Simulation summary

formula  space group  case  experimental value  method  remark  result
AlGa₂Y₂N₅  #8  -  -  PET-OMAD-S (machine-learned potential)  -  energy of formation -0.96 eV per atom
cubic Laves phase Co₂Ti  -  neutral titanium-on-cobalt antisite defect, 24-atom cell, Co-rich  -  PBE  doubtful: it includes the strain energy of another functional's geometry  defect formation energy 1.45 eV
Ta₂LiNaO₆  #146  -  -  MACE-MPA-0 (machine-learned potential)  -  elastic constant C44 19.73 GPa; highest zone-centre vibration of the computed cell 791.8 cm⁻¹; Poisson's ratio (Hill average) 0.281; longitudinal speed of sound in a polycrystal 4.299 km/s; transverse speed of sound in a polycrystal 2.372 km/s; elastic Debye temperature 338.9 K
Sn₂TiZrS₈  #3  -  -  PBE+D3(BJ)  -  volume 21.6 Å³ per atom
In2YAlN4  Pm  Cd substituting for Y, 1 in 4  -  PBE  -  net spin moment of the cell 0.927 μB; largest spin moment on one atom 0.137 μB
chalcopyrite GaInSb₂  -  -  -  PBE+D3(BJ)  doubtful  elastic constant C44 26.76 GPa; Poisson's ratio (Hill average) 0.299; Vickers hardness (empirical estimate) 3.223 GPa; longitudinal speed of sound in a polycrystal 3.667 km/s; transverse speed of sound in a polycrystal 1.963 km/s; elastic Debye temperature 205.4 K
NiPtGeSi(010)  #11  3.5 Å film  -  r²SCAN  doubtful  density of states within about 0.2 eV of the Fermi level 0.323 states/eV per atom
Ru₂PAs(010)  #26  12.9 Å film  -  PBE  -  density of states within about 0.2 eV of the Fermi level 0.530 states/eV per atom
L12 Pt₃Ni  #221  -  -  MEAM (force field)  -  volume 14.1 Å³ per atom
Zn₂MgCdO₄  #38  -  -  MACE-MPA-0+D3(BJ) (machine-learned potential)  -  volume 13.7 Å³ per atom
SnNbS₃Se  #8  -  -  rVV10  doubtful: so small a gap may close between the k-points  computed band gap 0.07 eV
Ti₃Ga₂Be  #164  -  -  PBEsol  -  volume 14.4 Å³ per atom
In₃AsSb₂  #156  substitutional magnesium impurity at the indium site (next to 1 As and 3 Sb), 1 in 12  -  PBEsol  -  substitution energy 0.02 eV
Al₂GaIn₂As₅(112̄0)  #160  6.2 Å film  -  PET-OMAD-S+D3(BJ) (machine-learned potential)  -  surface energy 0.89 J/m²
Bi₄SSeTe₄  #12  nanosheet, 2 layers  -  PBE+D3(BJ)  -  electron affinity 4.56 eV
LaSrGe₄(112̄0)  #191  6.6 Å film  -  revPBE  -  density of states within about 0.2 eV of the Fermi level 0.472 states/eV per atom
AlScN₂  #123  neutral nitrogen self-interstitial, 32-atom cell, from the pure elements  -  PET-OMat-S+D3(BJ) (machine-learned potential)  -  defect formation energy 1.32 eV
Al (aluminium)  -  (101̄0)-cut slab, about 7 Å thick, with Ru for the outermost Al  -  PBE  -  spin polarisation near the Fermi level -19.71 %; largest spin moment on one atom 0.342 μB
In₂TlP₃(112̄0)  #156  8.4 Å film  -  HSEsol  -  electron affinity 3.99 eV
KCdSb  P4/nmm  (100) surface, 9.6 Å film  -  RPBE  -  surface energy 0.30 J/m²
zinc-blende CuCl  F-43m  (110) surface, 9.6 Å film  bulk CuCl (sphalerite, F-43m): band gap = 3.4 eV (4.2 K, direct)  HSE06+D3(BJ)  -  computed band gap 2.70 eV
Al₉Nb₂Ti  #12  neutral titanium-on-niobium antisite defect, 24-atom cell  -  LDA  -  density of states within about 0.4 eV of the Fermi level 0.318 states/eV per atom
ZrSi2-type hafnium disilicide(001)  -  9.1 Å film  -  BLYP  doubtful: it includes the strain energy of another functional's geometry  surface energy 0.90 J/m²
SnGeO4  P21/c  (010) surface, 9.4 Å film  -  HSE06@PBE  -  computed band gap 3.05 eV